r2SCAN meta-GGA predicts that rhombohedral NiCdC2O6 (space group R-3) has a magnetic moment of 0.20 μB per atom. SevenNet-l3i5 (machine-learned potential) predicts that orthorhombic Cr5Ta (space group Cmmm) has a V/N of 12.8 Å3/atom. GGA-PBEsol predicts that Cu4Ni2SiGeO10 (space group Cm) (+1.5% uniaxial strain along [001]) (remark: doubtful) has a V/N of 11.4 Å3/atom. GGA-PBEsol predicts that hexagonal AlCu6Pt (space group P-6m2) (remark: doubtful) has a N(E) within ~0.2 eV of EF of 0.341 states/eV per atom.